First-principles data

According to r²SCAN+rVV10, rhombohedral CuSn2 (R-3m, rhombohedral) (on the lattice of AuSn2) has a calculated band gap of 0.0 eV.